Calculated properties

Compound & Space group & Case & Method & Remark & Result \\
\hline
P_S in free-standing monolayer 2H-MoS$_2$ under 2% biaxial compressive strain & - & - & dielectric-dependent range-separated hybrid r2SCAN & such values missed their lab check & charge-state transition level (0/1-) referenced to the VBM 0.93 eV; charge-state transition level (0/1-) under the CBM 2.08 eV; absolute (0/-1) transition level (vacuum level = 0) -5.64 eV \\
initially bare Al(100), then modified (added F: 3.1 per nm²) & - & recoil ejection of AlF from the surface, kick along the outward normal to the group AlF as a whole with ligands that it shared with its neighbours, which has 7 Al-Al and 1 F-Al bonds to the surface and whose Al lies 3.82 Å below the highest atom, 1.27 nm² cell at 0 K & DFT (r2SCAN) & - & mean Al-Al bond length between it and the surface before the kick 2.85 Å; bond length d_F–Al to the substrate before the impulse 1.71 Å; Al-F bond distance internal to the group, pre-kick 2.01 Å; net charge of the group from Bader analysis before the impulse -0.55 e; q$_{Bader}$ of the kicked Al (before the kick) 0.39 e; pre-recoil average Bader net charge of the aluminum atoms bonded to it 0.32 e \\
single V adatom on 4H-SiC(0001), with one H on each top Si atom & - & - & transition-state theory on HSE06//r2SCAN+rVV10 with r2SCAN+rVV10's prefactor & the same calculation in r2SCAN+rVV10 missed its lab check on barriers; only a scale, as the barrier is under 3 kT & site-to-site jump frequency per path along the easiest direction at 250 °C 5.2e+11 s⁻¹; site-to-site jump frequency per path along the easiest direction at 400 °C 9.1e+11 s⁻¹ \\
TiN(111), with a full layer of NH in the places of the next N & - & Ta atom (in C8H24N4Ta; bonded to 4 N, and to N of the surface) of the adsorbed product of the step N-H* + Ta(NMe2)5 → N-Ta(NMe2)4* + HNMe2, coverage 1.08 per nm² & r2SCAN+rVV10 & an idealized termination; the product may have lower forms & smallest bonded Ta–N distance 2.03 Å; longest Ta–N bond length 2.14 Å; adsorbate–substrate bond distance d(Ta–N) 1.96 Å; height above the topmost non-hydrogen atom of the adsorbate-free surface 2.2 Å \\
Ta2N & P-31m & Cd migration by the interstitial mechanism & RPBE on r2SCAN geometries & not checked against measurements & E$_m$ in the (001) plane 1.26 eV; E$_m$ (3D) 2.75 eV; highest saddle-point energy along the Cd diffusion path relative to bulk Cd 10.07 eV \\
amorphous indium-gallium oxide (1:2 In:Ga) & - & O atom (of a hydroxyl; neighbours Ga at 1.96 Å (which has 5 O), In at 2.17 Å (6 O), In at 2.64 Å (7 O); H at 1.000 Å; 1.0 Å from the defect) at an O vacancy holding two H (charge +2; as one H on metal and a hydroxyl; the missing O was bonded to 1 In and 2 Ga; nearest metals Ga at 1.9 Å, In at 2.2 Å, Ga at 2.5 Å, Ga at 2.8 Å and Ga at 3.6 Å) & DFT (r2SCAN) & not checked against measurements; a learned potential made the glass; without the cell's charged background, about 0.2 eV higher per unit of positive charge; with the core hole its sign may differ & initial-state O 1s core-level shift (CLS) from the mean O binding energy in the defect-free film 0.39 eV; initial-state contribution to the O 1s binding energy shift, referenced to the same atom with no defect present 1.19 eV \\
Ru at the [1$\bar{1}$0] Σ11 (113) symmetric tilt grain boundary in bcc Mo & - & solute at its minimum-energy site, area per solute 0.99 nm² & DFT (r2SCAN) & - & shortest Ru–Mo interatomic distance involving the solute 2.45 Å; Bader charge of the Ru solute -1.00 e; Voronoi atomic volume of segregated Ru 14.6 Å3 \\
alpha-cristobalite SiO$_2$ (101) surface carrying 4.9 × 10¹⁴ single silanols/cm² & - & band of the Si-O stretch of OH bonded to Si (mixed with the motion of the slab's own bonds; the higher in wavenumber of 2 such; 2 modes per cell) at the reacting site after the step O-H* + SiMe2(NMe2)2 → O-SiMe(NMe2)2* + CH4, cell area 1.6 nm² & DFT (PBEsol) & the product may have lower forms & mean bond length ⟨r⟩ of the stretching bonds 1.628 Å \\
B1 MgO & - & Sc-vacancy pair (Sc$_\text{Mg}$–V$_\text{O}$), charge 0, spin 1/2, about C2v symmetry, nucleus: O with 5 Mg at 2.03 to 2.14 Å and 1 Sc at 2.21 Å, 2.21 Å from the atom with the most spin, mean of 2 alike & PBEsol on HSE06 geometries & - & isotropic ¹⁷O hyperfine constant A$_{iso}$ -6.76 MHz; A$_{dip}$(¹⁷O) (A∥ = A$_{iso}$ + 2A_dip) -5.77 MHz; ¹⁷O NQCC -0.70 MHz; spin-up minus spin-down electron count in the atom's Voronoi cell 0.047 electrons \\
the aqueous cleavage of the Si-O bond of SiF3-OSi(OH)3 (a cluster model of SiO2) by HF2⁻ & - & no further explicit waters, etchant at 1 mol/L, associative path & ωB97M-V/C-PCM//B3LYP-D4 & this method missed its lab check; with so few waters the separated reactants lie too high, so the etchant seems too reactive & G(product complex) − G(separated reactants) at 25 °C -45.8 kJ mol⁻¹ \\
baddeleyite (ZrO$_2$) & - & F-Ge pair (F$_\text{O}$–Ge$_\text{Zr}$), charge 0, spin 1/2, on the O site with 3 Zr at a mean 2.09 Å, about C1 symmetry, nucleus: Zr with 7 O at 2.06 to 2.28 Å, 3.74 Å from the atom with the most spin & DD-PBE0 on HSE06 geometries & this charge is never the stable one; the isotropic part is numerically unsure by about 3 MHz; the isotropic part lacks core polarization & isotropic component of the ⁹¹Zr hyperfine tensor -3.99 MHz \\
cubic Y2O3 & Ia-3 & Al on Y's site next to Ge on Y's site, charge +1, on the Y site with 6 O at 2.28 Å and the Y site with 6 O at 2.25 to 2.33 Å, atom: Al with 5 O at 1.84 to 2.05 Å, part of the defect & HSE06 ΔSCF on r2SCAN geometries & such values missed their lab check, which had only other elements & Al 2p XPS chemical shift vs. Al on the Y site (q = 0) 0.20 eV \\
the reaction Ir(hfac)(CO)2* → Ir(CO)2* + hfac* on Ir(111) precovered with 6.2 CH3 per nm² & - & 1.61 nm² cell, hfac: hexafluoroacetylacetonate & rev-vdW-DF2 & the barrier may be too high, as the path starts above the reactants' lowest state & Ir-O separation at the saddle point for the dissociating bond 2.68 Å; ν‡ (magnitude of the imaginary frequency, fixed slab) 46 cm-1; net Bader charge on the adsorbate in the activated complex -0.66 e; ZPE difference between transition state and initial state -0.05 eV \\
the gas-phase dissociative ionization e⁻ + BMe2(CH2tBu) → BMe(CH2tBu)⁺ + CH3 + 2 e⁻ & - & - & CCSD(T)//ωB97X-D3(BJ) & not checked against measurements & 0 K thermochemical limit for the reaction 10.10 eV \\
bare Cu(111) slab & - & O atom (bonded to C and Si, and to Cu of the surface; one of 2 alike) of intact adsorbed SiMe(OMe)3, adsorption density 1.14 nm⁻² & r2SCAN+rVV10 & - & bond distance R(O–C) 1.44 Å; bond distance R(O–Si) 1.65 Å; adsorbate–substrate bond distance d(O–Cu) 2.25 Å; height above the topmost non-hydrogen atom of the adsorbate-free surface 2.3 Å \\
solution-phase oxidation by ClO⁻ of the Si–Si linkage in SiHF$_2$–SiH$_3$ (a cluster mimicking silicon, with water as solvent) & - & stepwise oxidation mechanism, 3 additional explicit waters, etchant concentration 1 mol/L & LC-ωPBE-D3(BJ)/SMD//B3LYP-D4 & this method missed its lab check; another path, with a much lower barrier, may be taken instead; a deeper minimum may come first, from which it would be higher; rough, as its top isn't a saddle; only the oxidant's O transfer was searched, and its Cl transfer may be much faster & Gibbs energy of activation at 25 °C taken as the largest increase from the reactants or any preceding minimum 41.0 kJ mol⁻¹; log10 of the per-bond transition state theory rate in s⁻¹ at 25 °C in 1 M etchant 5.6 \\
non-crystalline In–Ga–Zn oxide with [In]:[Ga]:[Zn] = 3:1:1 & - & O atom (bonded to 2 In and 1 Ga; 3.96 Å from the defect) at an O vacancy with one H 2.9 Å away (charge -1; as H on metal; the missing O was bonded to 2 In, 1 Ga and 1 Zn; the metals nearest to the vacant site are In at 1.4 Å, Ga at 1.7 Å, In at 2.5 Å, Zn at 2.5 Å and In at 3.6 Å) & HSE06 on r2SCAN geometries & such values missed their lab check; a learned potential made the glass; metals trap two of the electrons, and in HSE06 such forms are almost never as stable as charge +1 & ¹⁷O C_Q 5.43 MHz \\
non-crystalline In–Ga–Zn oxide with [In]:[Ga]:[Zn] = 2:1:3 & - & H atom (of a hydroxyl; nearest O at 1.039 and 1.48 Å; its O has Zn at 2.06 Å (which has 4 O), In at 2.08 Å (5 O), Zn at 2.26 Å (5 O)) at an O vacancy holding two H (charge +2; as one H on metal and a hydroxyl; the missing O was bonded to 3 In and 1 Zn; nearest metals In at 2.0 Å, Zn at 2.3 Å, In at 2.4 Å, In at 2.8 Å and Zn at 2.8 Å) & HSE06 on r2SCAN geometries & such values missed their lab check, which had only other elements; a learned potential made the glass & C_Q(²H) 0.119 MHz; quadrupolar asymmetry parameter η$_Q$ 0.14 \\
Si(100)-(2×1), with one F on each dimer atom & - & C atom (in C5H2F6O2; bonded to H and 2 C) of reacted hexafluoroacetylacetone (enol) (inserted into a surface Si-Si bond), coverage 0.85 per nm² & r2SCAN on r2SCAN+rVV10 geometries & other products may be lower & Bader effective charge of carbon in the ground state 0.02 e; net Bader charge of the core-ionized carbon atom, core-hole charge included -1.21 e; core-hole-induced increase in the adsorbate's Bader electron count (overestimates CT) 0.20 \\
amorphous HfO2 with 6.7 OH per nm², then modified (OH replaced by Cl: 6.7 per nm²) & - & recoil ejection of HfCl from the surface, kick along the outward normal to the group HfCl as a whole with ligands that it shared with its neighbours, which has 3 Hf-O, 3 Hf-Cl and 1 Cl-Hf bonds to the surface and whose Hf lies 3.66 Å below the highest atom, 1.19 nm² cell at 0 K & r2SCAN molecular dynamics & not checked against measurements; may be off, as the trajectory didn't conserve energy well; a learned potential made the glass & estimated final outward KE of escaped HfCl$_4$ following a recoil of 15.38 eV 0.62 eV \\
ZrSiO4 & I41/amd & P on Si's site next to interstitial H, charge -1, spin 1/2, about C1 symmetry, nucleus: O with 1 P at 1.58 Å and 2 Zr at 2.25 to 2.36 Å, 2.36 Å from the atom with the most spin & DD-PBE0 on HSE06 geometries & this charge is never the stable one & isotropic ¹⁷O hyperfine constant A$_{iso}$ 4.24 MHz; A$_{dip}$(¹⁷O) (A∥ = A$_{iso}$ + 2A_dip) -1.44 MHz; ¹⁷O NQCC -6.08 MHz; spin-up minus spin-down electron count in the atom's Voronoi cell 0.037 electrons \\
VN & P$\bar{6}$m2, No. 187 & Bi incorporated on the vanadium sublattice (Bi$_\text{V}$) & DFT (r2SCAN) & - & Bi Bader charge 1.33 e; Bi site moment, m(Bi) 0 μ_B; relaxation volume 12.8 Å3; shortest Bi-N interatomic distance 2.25 Å; shortest Bi-V interatomic distance 2.71 Å \\
model of the nitrided SiO$_2$–4H-SiC(11$\bar{2}$0) interface & - & O atom (bonded to 2 Si at 1.59 to 1.74 Å with an angle of 128°; 2.2 Å from the defect's centre; 4.0 Å into the amorphous SiO2 from the interface) at interstitial H (charge -1; 3.5 Å into the amorphous SiO2 from the interface) in a stack & hybrid DFT (HSE06) & one small model of the interface & IAO partial charge on O in the ground state -0.92 e \\
W & Pm-3n & Ca migration by the vacancy mechanism, on W's site, paired with a vacancy of W & RPBE on r2SCAN geometries & not checked against measurements & migration energy along [010] 3.98 eV; upper bound on the 3D migration barrier 4.58 eV; peak energy of the highest impurity–vacancy exchange step, measured from the most strongly bound impurity–vacancy pair 3.67 eV; solute–vacancy binding enthalpy at 0 K (positive when the pair is bound) 1.98 eV \\